Calculated properties

We ran r2SCAN+D4 on monoclinic S3Cl (C2/m) and found that its energy of formation is -0.01 eV per atom.

We ran r2SCAN on Hf3Re2Si3C (P63/mcm) and found that its energy of formation is -0.69 eV per atom.

We ran HSE06 on tetragonal SrCrF4 (I4/mcm) and found that its calculated least direct gap is 4.92 eV and its density is 4.01 g/cm³. Experimentally, SrCrF4 (I-4c2) has a density of 4.07 g/cm³ (X-ray density, X-ray diffraction).

When pentlandite-type Co9Se8 is calculated with PBEsol+DMFT at 600 K with a fixed double counting, paramagnetic, the paramagnet's gap by DMFT is 0.0 eV, the mass enhancement by DMFT is 1.6, the electronic heat capacity coefficient γ by DMFT, per formula unit is 34.6 mJ/(mol K²), the largest instantaneous local moment along one axis by DMFT is 1.51 μB and the paramagnet's largest lasting local moment along one axis by DMFT is 0.3 μB.